Simulation summary

HSE06 on r2SCAN geometries predicts that an In atom (bonded to 6 O; 2.57 Å from the defect) at interstitial H (charge +1; as a hydroxyl; nearest metals Zn at 2.2 Å, In at 2.6 Å, In at 2.7 Å, In at 2.7 Å and In at 2.9 Å) in amorphous In-Zn-O with In:Zn = 1:1 (remark: such values missed their lab check, which had only other elements; a learned potential made the glass; the sign means little, as η is near 1) has a C_Q (e²qQ/h) of ¹¹⁵In of -236 MHz.

HISS gives H at an interstitial site (H_i) in dicopper oxide (Pn-3m) (spin state with total moment 1 μB for defect charge 0 and 0 μB for defect charge -1, metastable form of the defect at charge -1) (remark: from an extrapolated curve; such barriers missed their lab check, and real ones can be far lower) a hole capture barrier E_b (classical, CCD, initial charge state q = -1) of 2.48 eV.

PBE0-D3(BJ)/SMD//B3LYP-D4 gives the aqueous cleavage of the Si-Si bond of Si(OH)3-SiH2PH2 (a cluster model of phosphorus-doped silicon) by HF (3 additional explicit water molecules, 1 M etchant, associative mechanism) (remark: this method missed its lab check) a maximum Gibbs energy rise from the reactants or any minimum to a later transition state at 25 °C of 72.6 kJ mol⁻¹ and a log10(k_Eyring/s⁻¹) per bond at 25 °C with 1 mol/L etchant of 0.1.

rev-vdW-DF2//r2SCAN+rVV10 predicts that the reaction O-Cu(acac)* + N2H4 → O-Cu(NHNH2)* + Hacac (co-reactant's ligand exchange; following O-H* + Cu(acac)2 → O-Cu(acac)* + Hacac; the grafted Cu is bonded to one O of the surface) on α-cristobalite SiO2(101) terminated by 4.9 non-geminal single silanol groups per nm² (periodic surface cell, 1.63 nm²) (remark: r2SCAN+rVV10 missed its lab check on barriers) has an energy barrier measured from the adsorbed state of 1.18 eV, a transition state energy with respect to the isolated reactants of -0.05 eV, an energy barrier of the reverse surface reaction, from adsorbed products of 0.00 eV and an energetic span of the reaction path, desorption included (largest rise from any state to a later one) of 1.27 eV.

HISS gives N on O's site near the interface of amorphous Al2O3 on amorphous InGaZn4O7 (0.8 Å into the amorphous Al2O3 from interface 1, at a site bonded to 2 Al + 1 Zn) (remark: one site in one model; the same calculation in HSE06 missed its lab check) a (0/-1) charge transition level above the a-InGaZn4O7 VBM of 2.91 eV.

r2SCAN+rVV10 predicts that a shorted capacitor of wurtzite Al0.67Sc0.33N (0001) on Pt(111) and under Nb-ended NbN(111) (8 cation planes thick, ordered alloy with zigzag chains of the rarer cation, fcc Pt and rock-salt NbN strained to fit the film, abrupt single-domain model, polarized toward the top interface, at the interface that the polarization points toward) (remark: not checked against measurements; the top electrode is strained by up to 5.0%) has an interlayer spacing between the last cation layer of the film and the first electrode layer of 2.27 Å, a rumpling of the electrode's first atomic plane of 0.29 Å, a net Bader charge on the half of the electrode adjacent to the interface of 1.39 e/nm², an average Bader charge per N atom in the film's outermost N layer of -2.23 e and a maximum height of the film's N atoms above its outermost cation plane of -0.32 Å.

DD-r2SCAN gives Na on Ca's site next to interstitial H in CaF2 (Fm-3m) (in its lowest form at each charge) (remark: not checked against measurements) a charge-state +1 relaxation volume, Fermi level pinned to the valence band edge of 6.0 Å3 and a defect relaxation volume in charge state +1 at E_F = E_CBM of 17.4 Å3.

DD-RSH-CAM gives an Ir atom occupying a Ge lattice site (Ir_Ge) in rutile germanium oxide (P42/mnm) (remark: a charge may not be stable) a most positive stable charge of 3 e.

PBE0-D3(BJ)/SMD//B3LYP-D4 with 12 explicit outer waters gives the aqueous equilibrium [Ga(NO3)2(H2O)4]⁺ + NO3⁻ ⇌ [Ga(NO3)3(H2O)3] + H2O (ligand, in any protonation state: nitrate) (remark: the same calculation in ωB97M-V/SMD missed its lab check; the method's mean absolute error on like measurements is 3.3 log units) a lg K for complex formation at 25 °C of -5.8.

HSE gives a Ni atom occupying a Zr lattice site (Ni_Zr) in monoclinic zirconium oxide (spin state with total moment 2 μB for defect charge +2 and 1 μB for defect charge +1, metastable form of the defect at charge +2) (remark: the same atoms are lower as another defect; the host also self-traps holes; from an extrapolated curve; such barriers missed their lab check, and real ones can be far lower) a hole capture barrier E_b (classical, CCD, initial charge state q = +1) of 0.15 eV and an E_b (Marcus), hole capture, q = +1 of 0.17 eV.

r²SCAN predicts that an In atom (neighbours O at 2.05, 2.11, 2.11, 2.12 and 2.13 Å; nearest metal Zn at 2.94 Å; 5.02 Å from the defect) at an O vacancy with one H 3.4 Å away (charge 0; as H on metal; the missing O was bonded to 2 Ga and 1 Zn; the metals nearest to the vacant site are Ga at 1.3 Å, Ga at 2.0 Å, Zn at 2.6 Å, Zn at 3.1 Å and Zn at 3.4 Å) in amorphous In-Ga-Zn oxide (In:Ga:Zn = 1:1:2) (remark: not checked against measurements; a learned potential made the glass; this method's Ga and In couplings were 30 to 70% too small in two measured radicals; the isotropic part lacks core polarization; this form is never the stable one in HSE06) has a ¹¹⁵In isotropic hyperfine coupling constant of 102 MHz, a principal ¹¹⁵In hyperfine coupling constant of least magnitude of 98.0 MHz, a middle eigenvalue of the In-115 hyperfine matrix (ordered by magnitude) of 99.0 MHz and a principal ¹¹⁵In hyperfine coupling constant of greatest magnitude of 109 MHz.

r2SCAN on r2SCAN+rVV10 geometries predicts that one H2O molecule in amorphous Hf2Si2O5N2 (at one cell's lowest site, centred 2.15 Å from the nearest atom of the undisturbed glass, closest contact H to O 1.29 Å) (remark: not checked against measurements; a learned potential made the glass; for the intact gas, which may also react with the glass) has a binding energy of the dissolved species in the host (free gas as zero, negative if bound) of -0.62 eV.